DFT results

* aqueous cleavage of the Si-Sb bond of Si(OH)3-SbH2 (a cluster model of antimony-doped silicon) by water, 3 additional explicit water molecules, pure water, associative mechanism: ωB97M-V/SMD//B3LYP-D4 (remark: this method missed its lab check) relative Gibbs energy of the pre-reactive complex (25 °C, separated reactants as zero) 11.8 kJ mol⁻¹, Gibbs energy of activation Δ‡G for TS1 measured from the isolated reactants (formation of the Si-O bond, 25 °C) 55.4 kJ mol⁻¹, ΔG for forming the first intermediate, an adduct, from the separate reactants at 25 °C 55.4 kJ mol⁻¹, Gibbs free energy ΔG at 25 °C of the second transition state, in which the Si–Sb bond breaks and H is transferred, referenced to infinitely separated reactants 60.5 kJ mol⁻¹, Gibbs free energy of the second intermediate (bond cleaved, new group on the central atom) relative to the separated reactants at 25 °C 31.1 kJ mol⁻¹, G(TS3, H transfer) − G(isolated reactants) at 25 °C 31.3 kJ mol⁻¹
* NH₄⁺-assisted cleavage by F⁻ of the Si–O bond in a Si(OSiH₃)(OH)F-OSiH₃ cluster representing SiO₂ in water, with 3 extra water molecules treated explicitly, 1 mol L⁻¹ preassembled etchant, via an associative pathway: ωB97M-V/C-PCM//B3LYP-D4 (remark: this method missed its lab check) relative Gibbs energy of the pre-reactive complex (25 °C, separated reactants as zero) 15.5 kJ mol⁻¹, ΔG for forming the first intermediate, an adduct, from the separate reactants at 25 °C 0.4 kJ mol⁻¹, Gibbs free energy of the second intermediate (adduct) relative to the separated reactants at 25 °C 59.3 kJ mol⁻¹, Gibbs energy ΔG of the Si–O bond-breaking transition state TS3 at 25 °C referenced to infinitely separated reactants 58.3 kJ mol⁻¹, ΔG of the product complex vs. separated reactants (25 °C) 11.7 kJ mol⁻¹
* Ge–Ge bond cleavage by water in the Ge cluster model Ge(GeH₃)(OH)₂-GeH₃ in the aqueous phase, 6 additional explicit water molecules, pure water, direct pathway without an adduct: LC-ωPBE-D3(BJ)/SMD//B3LYP-D4 (remark: this method missed its lab check) relative Gibbs energy of the pre-reactive complex (25 °C, separated reactants as zero) 8.5 kJ mol⁻¹, Gibbs free energy of TS1 (Ge–O formation, Ge–Ge cleavage and H transfer) relative to the separated reactants at 25 °C 141.8 kJ mol⁻¹, Gibbs free energy of the intermediate (bond cleaved, new group on the central atom) relative to the separated reactants at 25 °C 138.0 kJ mol⁻¹, ΔG of the product complex vs. separated reactants (25 °C) 5.7 kJ mol⁻¹
* Si–Si bond rupture in aqueous medium with NH₂O⁻ as the etching species (silicon represented by the cluster SiH(SiH₃)F–SiH₃), plus 3 explicit H2O, etchant conc. 1 M, proceeding associatively: LC-ωPBE-D3(BJ)/SMD//B3LYP-D4 (remark: this method missed its lab check) relative Gibbs energy of the pre-reactive complex (25 °C, separated reactants as zero) 22.3 kJ mol⁻¹, ΔG for forming the first intermediate, an adduct, from the separate reactants at 25 °C -36.0 kJ mol⁻¹, Gibbs free energy of the second intermediate (bond cleaved, new group on the central atom) relative to the separated reactants at 25 °C 21.6 kJ mol⁻¹, Gibbs free energy of TS3 (Si-O bond formation) relative to the separated reactants at 25 °C 37.5 kJ mol⁻¹, relative free energy ΔG of the bond-cleaved intermediate Int3 bearing a new group on the centre at 25 °C (separated reactants taken as zero) 31.2 kJ mol⁻¹, ΔG of the product complex vs. separated reactants (25 °C) -123.2 kJ mol⁻¹
* aqueous oxidation of the Si-H bond of SiH(CH3)2-H (a cluster model of hydrogen-rich SiC or SiCO) by H2O2, microsolvated by 3 additional waters, 1 mol/L etchant, concerted oxidation: r2SCAN-D4/SMD//B3LYP-D4 (remark: this method missed its lab check) relative Gibbs energy of the pre-reactive complex (25 °C, separated reactants as zero) 26.6 kJ mol⁻¹, ΔG_TS vs. isolated reactants (Si–O + H–O formation, Si–H + O–O scission, T = 25 °C) 113.0 kJ mol⁻¹, ΔG of the product complex vs. separated reactants (25 °C) -413.2 kJ mol⁻¹
* attack of HF₂⁻, accompanied by NH₄⁺, that cleaves the Ge–Si bond of GeH₃-SiH₃ (a molecular model of SiGe) in water, 1 M pre-complexed etchant, +3 explicit H2O, direct reaction, no adduct formed: r2SCAN-D4/SMD//B3LYP-D4 (remark: this method missed its lab check) relative Gibbs energy of the pre-reactive complex (25 °C, separated reactants as zero) 31.7 kJ mol⁻¹, Gibbs free energy of the transition state (Ge–F formation, Ge–Si cleavage and H transfer) relative to the separated reactants at 25 °C 158.0 kJ mol⁻¹, ΔG of the product complex vs. separated reactants (25 °C) 22.3 kJ mol⁻¹
* Si-H scission in the SiGe cluster model SiH(GeH₃)₂-H by H2O, assisted by NH₃, in water, plus 3 explicit H2O, etchant conc. 1 M, proceeding associatively: PBE0-D3(BJ)/SMD//B3LYP-D4 (remark: this method missed its lab check) relative Gibbs energy of the pre-reactive complex (25 °C, separated reactants as zero) 27.4 kJ mol⁻¹, ΔG at 25 °C from the separated reactants to the first transition state (Si–O bond formation with hydrogen transfer) 75.6 kJ mol⁻¹, ΔG for forming the first intermediate, an adduct, from the separate reactants at 25 °C 60.3 kJ mol⁻¹, Gibbs free energy of the second intermediate (bond cleaved, new group on the central atom) relative to the separated reactants at 25 °C 91.3 kJ mol⁻¹, ΔG of the product complex vs. separated reactants (25 °C) -28.8 kJ mol⁻¹
* aqueous reaction of HCl with NbO(OH)₂-NHNbO(OH)₂ (a model cluster for the oxidised surface of niobium nitride) that breaks the Nb–N bond, via initial addition of the incoming ligand to the metal, 1 M etchant as a preformed complex, 3 added explicit waters: r2SCAN-D4/SMD//B3LYP-D4 (remark: this method missed its lab check; includes the metal's uptake of water; the metal may hold too few waters; forms with a further bridge, which can be much lower, were left out) relative Gibbs energy of the pre-reactive complex (25 °C, separated reactants as zero) -82.2 kJ mol⁻¹, ΔG of the intermediate vs. separated reactants (bond intact, new ligand other than H2O on the metal, 25 °C) -92.0 kJ mol⁻¹, Gibbs free energy ΔG at 25 °C of the second transition state, in which the Nb–N bond breaks and H is transferred, referenced to infinitely separated reactants -59.5 kJ mol⁻¹, ΔG of the product complex vs. separated reactants (25 °C) -139.8 kJ mol⁻¹
* Ge-Ge bond cleavage by F⁻ in the germanium cluster model GeH₂(GeH₃)-GeH₃ in water, no-adduct direct mechanism, +1 explicit H2O, 1 M etchant: LC-ωPBE-D3(BJ)/SMD//B3LYP-D4 (remark: this method missed its lab check; with so few waters the separated reactants lie too high, so the etchant seems too reactive) relative Gibbs energy of the pre-reactive complex (25 °C, separated reactants as zero) 24.7 kJ mol⁻¹, Gibbs free energy of the intermediate (bond cleaved, new group on the central atom) relative to the separated reactants at 25 °C 124.5 kJ mol⁻¹, G(TS2) − G(separated reactants) for the Ge–O bond-forming and H-transfer step at 25 °C 138.0 kJ mol⁻¹, ΔG of the product complex vs. separated reactants (25 °C) 56.3 kJ mol⁻¹
* the aqueous cleavage of the Ge-Ge bond of GeH3-GeH3 (a cluster model of germanium) by HF2⁻ with NH4⁺, 3 further explicit waters, etchant at 1 mol/L, its parts already together, direct path with no adduct: PBE0-D3(BJ)/SMD//B3LYP-D4 (remark: this method missed its lab check) relative Gibbs energy of the pre-reactive complex (25 °C, separated reactants as zero) 30.1 kJ mol⁻¹, Gibbs free energy of the TS relative to separated reactants, Ge-F formation with Ge-Ge cleavage and H transfer, at 25 °C 152.9 kJ mol⁻¹, ΔG of the product complex vs. separated reactants (25 °C) 44.6 kJ mol⁻¹
* Si-O bond breaking by HF(aq) in SiO₂ modeled as a Si(OH)₂F-OSi(OH)₃ cluster, plus 6 explicit H2O, etchant conc. 1 M, proceeding associatively: LC-ωPBE-D3(BJ)/SMD//B3LYP-D4 (remark: this method missed its lab check) relative Gibbs energy of the pre-reactive complex (25 °C, separated reactants as zero) 9.8 kJ mol⁻¹, Gibbs energy of activation Δ‡G for TS1 measured from the isolated reactants (formation of the Si-F bond, 25 °C) 35.5 kJ mol⁻¹, ΔG for forming the first intermediate, an adduct, from the separate reactants at 25 °C 11.1 kJ mol⁻¹, ΔG‡(TS2, H transfer) measured from the separated reactants at 25 °C 37.0 kJ mol⁻¹, Gibbs free energy of the second intermediate (adduct) relative to the separated reactants at 25 °C 38.0 kJ mol⁻¹, Gibbs energy ΔG of the Si–O bond-breaking transition state TS3 at 25 °C referenced to infinitely separated reactants 41.3 kJ mol⁻¹
* combined HF and H₃O⁺ cleavage of the Si-O bond of Si(OH)₃-OSi(CH₃)₃, a cluster model of a silylated oxide or low-k film, in water, with 3 extra water molecules treated explicitly, 1 mol L⁻¹ preassembled etchant, via an associative pathway: LC-ωPBE-D3(BJ)/SMD//B3LYP-D4 (remark: this method missed its lab check) relative Gibbs energy of the pre-reactive complex (25 °C, separated reactants as zero) 18.7 kJ mol⁻¹, free energy of TS1 with respect to the isolated reactants at 25 °C (Si–F formation with 3 H transfers) 67.8 kJ mol⁻¹, ΔG for forming the first intermediate, an adduct, from the separate reactants at 25 °C 29.2 kJ mol⁻¹, ΔG‡(TS2, H transfer) measured from the separated reactants at 25 °C 42.4 kJ mol⁻¹, Gibbs free energy of the second intermediate (adduct) relative to the separated reactants at 25 °C 34.0 kJ mol⁻¹, G(TS3, H transfer) − G(isolated reactants) at 25 °C 39.9 kJ mol⁻¹
* Si-Ge bond breaking by HF(aq) in SiGe modeled as a Si(GeH₃)(OH)₂-GeH₃ cluster, plus 4 explicit H2O, etchant conc. 1 M, proceeding associatively: ωB97M-V/SMD//B3LYP-D4 (remark: this method missed its lab check) relative Gibbs energy of the pre-reactive complex (25 °C, separated reactants as zero) 22.2 kJ mol⁻¹, free energy of TS1 with respect to the isolated reactants at 25 °C (Si–F formation with 3 H transfers) 52.8 kJ mol⁻¹, ΔG for forming the first intermediate, an adduct, from the separate reactants at 25 °C 44.2 kJ mol⁻¹, Gibbs free energy of TS2 (Si–Ge bond cleavage) relative to the separated reactants at 25 °C 49.8 kJ mol⁻¹, Gibbs free energy of the second intermediate (bond cleaved, new group on the central atom) relative to the separated reactants at 25 °C 35.5 kJ mol⁻¹, ΔG of the product complex vs. separated reactants (25 °C) -94.3 kJ mol⁻¹
* the aqueous oxidation of the Si-P bond of SiH2(OH)-PH2 (a cluster model of phosphorus-doped silicon) by H2O2 with HF, 3 further explicit waters, etchant at 1 mol/L, its parts already together, multistep oxidation: ωB97M-V/SMD//B3LYP-D4 (remark: this method missed its lab check) relative Gibbs energy of the pre-reactive complex (25 °C, separated reactants as zero) 22.9 kJ mol⁻¹, free energy of TS1 with respect to the isolated reactants at 25 °C (Si–O formation with 2 H transfers) 49.2 kJ mol⁻¹, Gibbs free energy change for forming the intermediate adduct from the separated reactants at 25 °C 43.4 kJ mol⁻¹, G(TS2) − G(separated reactants), P–O forms, Si–P breaks, O–O breaks, 3 H transfers, 25 °C 95.9 kJ mol⁻¹, ΔG of the product complex vs. separated reactants (25 °C) -418.3 kJ mol⁻¹
* aqueous cleavage of the Si-Ge bond of SiH2-Ge on an edge of a ten-atom cage cut from silicon and capped with H, as on a (100) face, with Si elsewhere (a cluster model of SiGe) by OH⁻, 3 additional explicit water molecules, 1 M etchant, direct pathway without adduct formation: LC-ωPBE-D3(BJ)/SMD//B3LYP-D4 (remark: this method missed its lab check) relative Gibbs energy of the pre-reactive complex (25 °C, separated reactants as zero) 32.3 kJ mol⁻¹, ΔG‡(TS1) from separated reactants for Si–O formation, Si–Ge cleavage and H transfer at 25 °C 59.3 kJ mol⁻¹, Gibbs free energy of the intermediate (bond cleaved, new group on the central atom) relative to the separated reactants at 25 °C 26.0 kJ mol⁻¹, ΔG‡(TS2, H transfer) measured from the separated reactants at 25 °C 41.6 kJ mol⁻¹, ΔG of the product complex vs. separated reactants (25 °C) -17.9 kJ mol⁻¹
* the aqueous cleavage of the Al-N bond of AlF2(H2O)-NHAl(OH)2(H2O) (a cluster model of AlN) by HF2⁻, 3 further explicit waters, etchant at 1 mol/L, a path on which the metal first binds the new group: r2SCAN-D4/SMD//B3LYP-D4 (remark: this method missed its lab check; includes the metal's uptake of water; the metal may hold too few waters; forms with a further bridge, which can be much lower, were left out) relative Gibbs energy of the pre-reactive complex (25 °C, separated reactants as zero) -20.5 kJ mol⁻¹, Gibbs energy of activation Δ‡G for TS1 measured from the isolated reactants (formation of the Al-F bond, 25 °C) -4.6 kJ mol⁻¹, Gibbs free energy of the first intermediate (bond intact, new non-water ligand on the metal) relative to the separated reactants at 25 °C -47.2 kJ mol⁻¹, Gibbs free energy change ΔG on going from the separated reactants to the second TS (Al–F bond formation) at 25 °C -26.7 kJ mol⁻¹, G(INT2) − G(separated reactants) at 25 °C (bond intact, new non-aqua ligand on the metal) -60.4 kJ mol⁻¹, Gibbs energy ΔG of the Al–N bond-breaking transition state TS3 at 25 °C referenced to infinitely separated reactants -25.5 kJ mol⁻¹
* the aqueous oxidation of the Si-Si bond of Si(OH)3-SiH2CH3 (a cluster model of carbon-doped silicon) by HO2⁻, 3 further explicit waters, etchant at 1 mol/L, multistep oxidation: LC-ωPBE-D3(BJ)/SMD//B3LYP-D4 (remark: this method missed its lab check) relative Gibbs energy of the pre-reactive complex (25 °C, separated reactants as zero) -10.0 kJ mol⁻¹, Gibbs energy of activation Δ‡G for TS1 measured from the isolated reactants (formation of the Si-O bond, 25 °C) 36.0 kJ mol⁻¹, Gibbs free energy change for forming the intermediate adduct from the separated reactants at 25 °C 15.0 kJ mol⁻¹, relative Gibbs energy of TS2 at 25 °C (forming Si-O, breaking Si-Si and O-O, transferring H, separated reactants = 0) 53.5 kJ mol⁻¹, ΔG of the product complex vs. separated reactants (25 °C) -558.6 kJ mol⁻¹
* the aqueous oxidation of the Si-Si bond of SiF2-Si on an edge of a ten-atom cage cut from silicon and capped with H, as on a (100) face (a cluster model of silicon) by ClO⁻, 3 further explicit waters, etchant at 1 mol/L, one-step oxidation: PBE0-D3(BJ)/SMD//B3LYP-D4 (remark: this method missed its lab check) relative Gibbs energy of the pre-reactive complex (25 °C, separated reactants as zero) 43.9 kJ mol⁻¹, ΔG of the product complex vs. separated reactants (25 °C) -440.0 kJ mol⁻¹
* the aqueous cleavage of the Si-C bond of SiF3-CH2OH (a cluster model of a low-k film, as made or after a plasma) by OH⁻, 3 further explicit waters, etchant at 1 mol/L, associative path: LC-ωPBE-D3(BJ)/SMD//B3LYP-D4 (remark: this method missed its lab check) relative Gibbs energy of the pre-reactive complex (25 °C, separated reactants as zero) 11.7 kJ mol⁻¹, ΔG at 25 °C from the separated reactants to the first transition state (Si–O bond formation with hydrogen transfer) 23.3 kJ mol⁻¹, Gibbs free energy change for forming the intermediate adduct from the separated reactants at 25 °C -70.7 kJ mol⁻¹, ΔG‡_TS2 vs. infinitely separated reactants, Si-O formation, Si-C scission and H transfer, 25 °C 67.7 kJ mol⁻¹, ΔG of the product complex vs. separated reactants (25 °C) -174.3 kJ mol⁻¹
* the aqueous cleavage of the Hf-N bond of Hf(OH)3-NH2 (a cluster model of the oxidised surface of a nitride of Hf) by H2O2 (keeping its O-O bond), 3 further explicit waters, etchant at 1 mol/L, a path on which the metal first binds the new group: r2SCAN-D4/SMD//B3LYP-D4 (remark: this method missed its lab check; includes the metal's uptake of water; the metal may hold too few waters) relative Gibbs energy of the pre-reactive complex (25 °C, separated reactants as zero) -128.4 kJ mol⁻¹, Gibbs energy of activation Δ‡G for TS1 measured from the isolated reactants (formation of the Hf-O bond, 25 °C) -92.9 kJ mol⁻¹, Gibbs free energy of the first intermediate (bond intact, new non-water ligand on the metal) relative to the separated reactants at 25 °C -113.7 kJ mol⁻¹, free energy of the second transition state (2 hydrogen transfers) with respect to the isolated reactants at 25 °C -102.3 kJ mol⁻¹, G(INT2) − G(separated reactants) at 25 °C (bond intact, new non-aqua ligand on the metal) -136.4 kJ mol⁻¹, relative free energy of TS3 (2 H transfers, 25 °C, isolated reactants = 0) -131.9 kJ mol⁻¹
* the aqueous oxidation of the Si-H bond of Si(SiH3)F2-H (a cluster model of silicon) by H2O2 with HF, 3 further explicit waters, etchant at 1 mol/L, its parts already together, multistep oxidation: ωB97M-V/SMD//B3LYP-D4 (remark: this method missed its lab check) relative Gibbs energy of the pre-reactive complex (25 °C, separated reactants as zero) 20.6 kJ mol⁻¹, Gibbs free energy change for forming the intermediate adduct from the separated reactants at 25 °C 37.5 kJ mol⁻¹, G(TS2) − G(separated reactants) for H–O bond making, Si–H and O–O bond breaking and H transfer at 25 °C 84.9 kJ mol⁻¹, ΔG of the product complex vs. separated reactants (25 °C) -454.7 kJ mol⁻¹
* splitting of the SiH-Si bond by HF₂⁻ beneath the dimer of a water-solvated nine-atom Si(100) cage with dangling bonds saturated by hydrogen, plus 3 explicit H2O, etchant conc. 1 M, proceeding associatively: ωB97M-V/SMD//B3LYP-D4 (remark: this method missed its lab check) relative Gibbs energy of the pre-reactive complex (25 °C, separated reactants as zero) 29.2 kJ mol⁻¹, free energy of TS1 with respect to the isolated reactants at 25 °C (Si–F formation with 2 H transfers) 68.2 kJ mol⁻¹, Gibbs free energy change for forming the intermediate adduct from the separated reactants at 25 °C 60.2 kJ mol⁻¹, Gibbs energy ΔG of the second TS (silicon–silicon bond cleavage and hydrogen transfer) relative to the separate reactants at 25 °C 103.2 kJ mol⁻¹, ΔG of the product complex vs. separated reactants (25 °C) -58.0 kJ mol⁻¹
* Ge–O bond-breaking reaction in aqueous HF₂⁻ etching of SiGe oxide, modeled by the Ge(OH)₃-OSiH₃ cluster, plus 6 explicit H2O, etchant conc. 1 M, proceeding associatively: r2SCAN-D4/SMD//B3LYP-D4 (remark: this method missed its lab check) relative Gibbs energy of the pre-reactive complex (25 °C, separated reactants as zero) 7.5 kJ mol⁻¹, Gibbs energy of activation Δ‡G for TS1 measured from the isolated reactants (formation of the Ge-F bond, 25 °C) 22.4 kJ mol⁻¹, Gibbs free energy change for forming the intermediate adduct from the separated reactants at 25 °C 5.1 kJ mol⁻¹, Gibbs free energy ΔG at 25 °C of the second transition state, in which the Ge–O bond breaks and H is transferred, referenced to infinitely separated reactants 33.9 kJ mol⁻¹, ΔG of the product complex vs. separated reactants (25 °C) -5.5 kJ mol⁻¹
* reaction of HF and H₃O⁺ with GeH(GeH₃)₂-GeH₃ in water breaking the Ge-Ge bond (cluster model of Ge), 3 further explicit H2O molecules, [etchant] 1 M, preassociated, dissociative path: ωB97M-V/SMD//B3LYP-D4 (remark: this method missed its lab check; a structure keeps a stray imaginary mode) relative Gibbs energy of the pre-reactive complex (25 °C, separated reactants as zero) 29.2 kJ mol⁻¹
* aqueous cleavage of the Ge-O bond of Ge(GeH3)3-OGeH3 (a cluster model of germanium's native oxide) by H2O2 (keeping its O-O bond), 3 additional explicit water molecules, 1 M etchant, direct pathway without adduct formation: r2SCAN-D4/SMD//B3LYP-D4 (remark: this method missed its lab check) relative Gibbs energy of the pre-reactive complex (25 °C, separated reactants as zero) 12.7 kJ mol⁻¹, ΔG of the product complex vs. separated reactants (25 °C) 16.6 kJ mol⁻¹
* H₂PO₄⁻-induced splitting of the Si–N bond of the water-solvated silicon nitride cluster Si(NHSiH₃)₂(NH₂)-NHSiH₃, plus 3 explicit H2O, etchant conc. 1 M, proceeding associatively: r2SCAN-D4/SMD//B3LYP-D4 (remark: this method missed its lab check) relative Gibbs energy of the pre-reactive complex (25 °C, separated reactants as zero) 10.1 kJ mol⁻¹, Gibbs energy of activation Δ‡G for TS1 measured from the isolated reactants (formation of the Si-O bond, 25 °C) 32.2 kJ mol⁻¹, ΔG for forming the first intermediate, an adduct, from the separate reactants at 25 °C -6.2 kJ mol⁻¹, ΔG‡(TS2, H transfer) measured from the separated reactants at 25 °C -2.4 kJ mol⁻¹, Gibbs free energy of the second intermediate (adduct) relative to the separated reactants at 25 °C 3.2 kJ mol⁻¹, Gibbs energy ΔG of the Si–N bond-breaking transition state TS3 at 25 °C referenced to infinitely separated reactants 11.7 kJ mol⁻¹
* reaction of aqueous F⁻ with the B(NH₂)₂–NHB(NH₂)₂ cluster (BN model) breaking the B–N bond, plus 3 explicit H2O, etchant conc. 1 M, proceeding associatively: ωB97M-V/C-PCM//B3LYP-D4 (remark: this method missed its lab check) relative Gibbs energy of the pre-reactive complex (25 °C, separated reactants as zero) 39.8 kJ mol⁻¹, Gibbs energy of activation Δ‡G for TS1 measured from the isolated reactants (formation of the B-F bond, 25 °C) 104.8 kJ mol⁻¹, ΔG for forming the first intermediate, an adduct, from the separate reactants at 25 °C 79.0 kJ mol⁻¹, ΔG‡(TS2, H transfer) measured from the separated reactants at 25 °C 109.6 kJ mol⁻¹, Gibbs free energy of the second intermediate (adduct) relative to the separated reactants at 25 °C 106.9 kJ mol⁻¹, Gibbs energy ΔG of the B–N bond-breaking transition state TS3 at 25 °C referenced to infinitely separated reactants 129.2 kJ mol⁻¹
* the aqueous cleavage of the Al-N bond of AlF2(H2O)-NHAl(OH)2(H2O) (a cluster model of AlN) by HF, 3 further explicit waters, etchant at 1 mol/L, a path on which the metal first binds the new group: r2SCAN-D4/SMD//B3LYP-D4 (remark: this method missed its lab check; includes the metal's uptake of water; the metal may hold too few waters; forms with a further bridge, which can be much lower, were left out) relative Gibbs energy of the pre-reactive complex (25 °C, separated reactants as zero) -28.3 kJ mol⁻¹, Gibbs energy of activation Δ‡G for TS1 measured from the isolated reactants (formation of the Al-F bond, 25 °C) -3.6 kJ mol⁻¹, ΔG of the intermediate vs. separated reactants (bond intact, new ligand other than H2O on the metal, 25 °C) -49.2 kJ mol⁻¹, Gibbs free energy ΔG at 25 °C of the second transition state, in which the Al–N bond breaks and H is transferred, referenced to infinitely separated reactants -2.6 kJ mol⁻¹, ΔG of the product complex vs. separated reactants (25 °C) -110.8 kJ mol⁻¹
* HF₂⁻-mediated Si–N bond scission in the SiCN model cluster SiF₃-NHCH₃ in water, plus 3 explicit H2O, etchant conc. 1 M, proceeding associatively: LC-ωPBE-D3(BJ)/SMD//B3LYP-D4 (remark: this method missed its lab check) relative Gibbs energy of the pre-reactive complex (25 °C, separated reactants as zero) 30.9 kJ mol⁻¹, ΔG for forming the first intermediate, an adduct, from the separate reactants at 25 °C -14.6 kJ mol⁻¹, free energy of the second transition state (2 hydrogen transfers) with respect to the isolated reactants at 25 °C -5.4 kJ mol⁻¹, Gibbs free energy of the second intermediate (adduct) relative to the separated reactants at 25 °C -53.7 kJ mol⁻¹, Gibbs free energy of TS3 (Si-F bond formation) relative to the separated reactants at 25 °C -34.0 kJ mol⁻¹, ΔG(INT3, adduct) vs. separated reactants at 25 °C -107.8 kJ mol⁻¹
* the aqueous cleavage of the Si-Si bond of SiHF-Si on an edge of a ten-atom cage cut from silicon and capped with H, as on a (100) face (a cluster model of silicon) by NH2O⁻, 3 further explicit waters, etchant at 1 mol/L, associative path: ωB97M-V/C-PCM//B3LYP-D4 (remark: this method missed its lab check) relative Gibbs energy of the pre-reactive complex (25 °C, separated reactants as zero) 20.4 kJ mol⁻¹, ΔG for forming the first intermediate, an adduct, from the separate reactants at 25 °C -50.0 kJ mol⁻¹, G(TS2) − G(separated reactants) for the Si–O bond-forming and H-transfer step at 25 °C 2.6 kJ mol⁻¹, Gibbs free energy of the second intermediate (adduct) relative to the separated reactants at 25 °C -25.4 kJ mol⁻¹, free energy of the third TS referenced to infinitely separated reactants (Si–Si breaks) at 25 °C -25.5 kJ mol⁻¹, relative free energy ΔG of the bond-cleaved intermediate Int3 bearing a new group on the centre at 25 °C (separated reactants taken as zero) -50.0 kJ mol⁻¹
* attack of OH⁻(aq) that breaks the Zr–O bond of Zr(OSiH₃)₂(OH)-OSiH₃ (a cluster representing zirconium silicate), 3 extra explicit H2O, [etchant] = 1 M, hydrolysis pathway: r2SCAN-D4/SMD//B3LYP-D4 (remark: this method missed its lab check; includes the metal's uptake of water; the metal may hold too few waters; forms with a further bridge, which can be much lower, were left out) relative Gibbs energy of the pre-reactive complex (25 °C, separated reactants as zero) -65.7 kJ mol⁻¹, ΔG of the product complex vs. separated reactants (25 °C) -41.5 kJ mol⁻¹
* aqueous scission of the silicon–germanium bond in Si(GeH₃)₃-GeH₃ (a molecular model for SiGe) by HF in the presence of H₃O⁺, 1 M pre-complexed etchant, +3 explicit H2O, direct reaction, no adduct formed: LC-ωPBE-D3(BJ)/SMD//B3LYP-D4 (remark: this method missed its lab check) relative Gibbs energy of the pre-reactive complex (25 °C, separated reactants as zero) 27.5 kJ mol⁻¹, transition-state free energy at 25 °C for silicon–fluorine bond formation, silicon–germanium bond cleavage and 3 hydrogen transfers, referenced to infinitely separated reactants 163.5 kJ mol⁻¹, ΔG of the product complex vs. separated reactants (25 °C) -12.5 kJ mol⁻¹